compound, system, theory, remark, total net spin on lanthanum atoms [electrons], total net spin on oxygen atoms [electrons], total net spin on scandium atoms [electrons]
A-La2O3, "scandium substitutional on lanthanum (ScLa), -1 charge state, S = 1/2, symmetry close to Cs", PBEsol on HSE06 geometries, the cell is far too small for this state, 0.55, 0.43, 0.01